Simulation summary

crystal	symmetry	case	method	computed band gap [eV]	observed
Sc3Cu	Pnma	(010) surface, 13.0 Å film	vdW-DF-cx	0.00	-
KHgTlTe	#216	-	hybrid DFT (HSE06)	1.73	-
CrRh	P4/mmm	(110) surface, 9.2 Å film	HISS	0.00	-
LaZn2As2	-	(10-11) film, about 10 Å thick (on the ordered crystal's own axes), with Li for the outermost Zn	HSEsol+SOC	0.00	-
Sc<sub>5</sub>Ag<sub>4</sub>Al	#123	(110) face, 7.2 Å film	hybrid DFT (HSE06)	0.00	-
WPt<sub>5</sub>Cu<sub>4</sub>	#123	(110) face, 3.9 Å film	DFT (PBEsol)	0.00	-
CdS	#136	-	HISS	2.74	CdS (P63mc): band gap 2.4 eV (bulk)
Y<sub>2</sub>Ni<sub>3</sub>	#64	(110) face, 6.6 Å film	DFT (r2SCAN)	0.00	-
V<sub>2</sub>AlC	-	slab cut parallel to the (11-20) plane, about 7 Å thick (on the ordered crystal's own axes), with Sn for the outermost Al	DFT (r2SCAN)	0.00	-
SrAuP	P63/mmc	(11-20) surface, 8.6 Å film	hybrid DFT (HSE06)	1.00	-
GeSi5	P2/c	(010) surface, 10.9 Å film, hydrogen-capped	mTASK	1.98	-
CsZnBr3	C2/m	(001) surface, 5.8 Å film	HSEsol	5.44	-